Relaxed structures from a DFT study of PtSi (Pnma); MnP-type structure, axes b < a < c, in tension along [010]

They can include metastable forms, forms that only their symmetry keeps from distorting, and reference structures, such as a clean host or a free molecule. Many lattices were held, and may come from another functional.

The crystal (PtSi), relaxed in r2SCAN with its tensile strain held at 1% and its other strains free:
{"group": "Pnma", "cell": {"a": 5.595, "b": 3.646, "c": 5.929}, "sites": [["Pt", "4c", 0.0071, 0.25, 0.8062], ["Si", "4c", 0.1777, 0.75, 0.5842]]}

The crystal (PtSi), relaxed in r2SCAN with its tensile strain held at 2.5% and its other strains free:
{"group": "Pnma", "cell": {"a": 5.573, "b": 3.7, "c": 5.895}, "sites": [["Pt", "4c", 0.0078, 0.25, 0.8064], ["Si", "4c", 0.1773, 0.75, 0.5867]]}

The crystal (PtSi), relaxed in r2SCAN with its tensile strain held at 5% and its other strains free:
{"group": "Pnma", "cell": {"a": 5.54, "b": 3.791, "c": 5.834}, "sites": [["Pt", "4c", 0.0093, 0.75, 0.8067], ["Si", "4c", 0.1759, 0.25, 0.5907]]}

The crystal (PtSi), relaxed in r2SCAN with its tensile strain held at 7.5% and its other strains free:
{"group": "Pnma", "cell": {"a": 5.517, "b": 3.881, "c": 5.772}, "sites": [["Pt", "4c", 0.011, 0.25, 0.8069], ["Si", "4c", 0.1737, 0.75, 0.5943]]}

The crystal (PtSi), relaxed in r2SCAN with its tensile strain held at 10% and its other strains free:
{"group": "Pnma", "cell": {"a": 5.502, "b": 3.971, "c": 5.704}, "sites": [["Pt", "4c", 0.0136, 0.75, 0.807], ["Si", "4c", 0.1711, 0.25, 0.5982]]}

The crystal (PtSi), relaxed in r2SCAN with its tensile strain held at 12.5% and its other strains free:
{"group": "Pnma", "cell": {"a": 5.494, "b": 4.061, "c": 5.631}, "sites": [["Pt", "4c", 0.0167, 0.25, 0.807], ["Si", "4c", 0.1677, 0.75, 0.6021]]}

The crystal (PtSi), relaxed in r2SCAN with its tensile strain held at 17.5% and its other strains free:
{"group": "Pnma", "cell": {"a": 5.515, "b": 4.242, "c": 5.372}, "sites": [["Pt", "4c", 0.027, 0.75, 0.8112], ["Si", "4c", 0.1504, 0.25, 0.6138]]}

The crystal (PtSi), relaxed in r2SCAN with its tensile strain held at 16.25% and its other strains free:
{"group": "Pnma", "cell": {"a": 5.492, "b": 4.197, "c": 5.465}, "sites": [["Pt", "4c", 0.0227, 0.75, 0.8088], ["Si", "4c", 0.1577, 0.25, 0.6103]]}

The crystal (PtSi), relaxed in r2SCAN with its tensile strain held at 15% and its other strains free:
{"group": "Pnma", "cell": {"a": 5.492, "b": 4.152, "c": 5.525}, "sites": [["Pt", "4c", 0.0207, 0.75, 0.8082], ["Si", "4c", 0.1613, 0.25, 0.6072]]}

The crystal (PtSi), relaxed in PBEsol with its tensile strain held at 1% and its other strains free:
{"group": "Pnma", "cell": {"a": 5.56, "b": 3.645, "c": 5.897}, "sites": [["Pt", "4c", 0.0026, 0.75, 0.692], ["Si", "4c", 0.1776, 0.25, 0.9137]]}

The crystal (PtSi), relaxed in PBEsol with its tensile strain held at 2.5% and its other strains free:
{"group": "Pnma", "cell": {"a": 5.536, "b": 3.7, "c": 5.86}, "sites": [["Pt", "4c", 0.0034, 0.75, 0.8082], ["Si", "4c", 0.177, 0.25, 0.589]]}

The crystal (PtSi), relaxed in PBEsol with its tensile strain held at 5% and its other strains free:
{"group": "Pnma", "cell": {"a": 5.502, "b": 3.79, "c": 5.797}, "sites": [["Pt", "4c", 0.0049, 0.75, 0.3086], ["Si", "4c", 0.1755, 0.25, 0.0934]]}

The crystal (PtSi), relaxed in PBEsol with its tensile strain held at 7.5% and its other strains free:
{"group": "Pnma", "cell": {"a": 5.477, "b": 3.88, "c": 5.732}, "sites": [["Pt", "4c", 0.0066, 0.75, 0.8088], ["Si", "4c", 0.1736, 0.25, 0.5976]]}

The crystal (PtSi), relaxed in PBEsol with its tensile strain held at 10% and its other strains free:
{"group": "Pnma", "cell": {"a": 5.456, "b": 3.97, "c": 5.66}, "sites": [["Pt", "4c", 0.0088, 0.75, 0.691], ["Si", "4c", 0.1711, 0.25, 0.8979]]}

The crystal (PtSi), relaxed in PBEsol with its tensile strain held at 12.5% and its other strains free:
{"group": "Pnma", "cell": {"a": 5.439, "b": 4.06, "c": 5.577}, "sites": [["Pt", "4c", 0.0111, 0.75, 0.6909], ["Si", "4c", 0.1679, 0.25, 0.8928]]}

The crystal (PtSi), relaxed in PBEsol with its tensile strain held at 17.5% and its other strains free:
{"group": "Pnma", "cell": {"a": 5.444, "b": 4.241, "c": 5.314}, "sites": [["Pt", "4c", 0.0207, 0.75, 0.687], ["Si", "4c", 0.1511, 0.25, 0.8796]]}

The crystal (PtSi), relaxed in PBEsol with its tensile strain held at 16.25% and its other strains free:
{"group": "Pnma", "cell": {"a": 5.433, "b": 4.196, "c": 5.404}, "sites": [["Pt", "4c", 0.0173, 0.75, 0.8109], ["Si", "4c", 0.1578, 0.25, 0.6165]]}

The crystal (PtSi), relaxed in PBEsol with its tensile strain held at 15.62% and its other strains free:
{"group": "Pnma", "cell": {"a": 5.429, "b": 4.173, "c": 5.44}, "sites": [["Pt", "4c", 0.0157, 0.75, 0.8103], ["Si", "4c", 0.1605, 0.25, 0.6147]]}

The crystal (PtSi), relaxed in PBEsol with its tensile strain held at 15% and its other strains free:
{"group": "Pnma", "cell": {"a": 5.431, "b": 4.151, "c": 5.47}, "sites": [["Pt", "4c", 0.0148, 0.75, 0.81], ["Si", "4c", 0.1619, 0.25, 0.613]]}

The crystal (PtSi), relaxed in PBEsol with its tensile strain held at 14.25% and its other strains free:
{"group": "Pnma", "cell": {"a": 5.431, "b": 4.124, "c": 5.506}, "sites": [["Pt", "4c", 0.0135, 0.75, 0.6903], ["Si", "4c", 0.164, 0.25, 0.8889]]}

The crystal (PtSi), relaxed in RPBE with its tensile strain held at 1% and its other strains free:
{"group": "Pnma", "cell": {"a": 5.668, "b": 3.681, "c": 5.998}, "sites": [["Pt", "4c", 0.007, 0.75, 0.8059], ["Si", "4c", 0.1781, 0.25, 0.5844]]}

The crystal (PtSi), relaxed in RPBE with its tensile strain held at 2.5% and its other strains free:
{"group": "Pnma", "cell": {"a": 5.643, "b": 3.736, "c": 5.964}, "sites": [["Pt", "4c", 0.0076, 0.75, 0.8061], ["Si", "4c", 0.1776, 0.25, 0.587]]}

The crystal (PtSi), relaxed in RPBE with its tensile strain held at 5% and its other strains free:
{"group": "Pnma", "cell": {"a": 5.608, "b": 3.827, "c": 5.902}, "sites": [["Pt", "4c", 0.0089, 0.75, 0.8064], ["Si", "4c", 0.1764, 0.25, 0.5912]]}

The crystal (PtSi), relaxed in RPBE with its tensile strain held at 7.5% and its other strains free:
{"group": "Pnma", "cell": {"a": 5.584, "b": 3.918, "c": 5.836}, "sites": [["Pt", "4c", 0.0108, 0.75, 0.3067], ["Si", "4c", 0.1742, 0.25, 0.0951]]}

The crystal (PtSi), relaxed in RPBE with its tensile strain held at 10% and its other strains free:
{"group": "Pnma", "cell": {"a": 5.569, "b": 4.01, "c": 5.766}, "sites": [["Pt", "4c", 0.0135, 0.75, 0.307], ["Si", "4c", 0.1713, 0.25, 0.099]]}

The crystal (PtSi), relaxed in RPBE with its tensile strain held at 12.5% and its other strains free:
{"group": "Pnma", "cell": {"a": 5.562, "b": 4.101, "c": 5.688}, "sites": [["Pt", "4c", 0.0167, 0.75, 0.3074], ["Si", "4c", 0.1676, 0.25, 0.1029]]}

The crystal (PtSi), relaxed in RPBE with its tensile strain held at 17.5% and its other strains free:
{"group": "Pnma", "cell": {"a": 5.578, "b": 4.283, "c": 5.43}, "sites": [["Pt", "4c", 0.0263, 0.75, 0.8115], ["Si", "4c", 0.1509, 0.25, 0.6148]]}

The crystal (PtSi), relaxed in RPBE with its tensile strain held at 16.25% and its other strains free:
{"group": "Pnma", "cell": {"a": 5.558, "b": 4.237, "c": 5.523}, "sites": [["Pt", "4c", 0.0224, 0.75, 0.8092], ["Si", "4c", 0.1578, 0.25, 0.6111]]}

The crystal (PtSi), relaxed in RPBE with its tensile strain held at 15% and its other strains free:
{"group": "Pnma", "cell": {"a": 5.558, "b": 4.192, "c": 5.583}, "sites": [["Pt", "4c", 0.0204, 0.75, 0.8085], ["Si", "4c", 0.1614, 0.25, 0.6081]]}
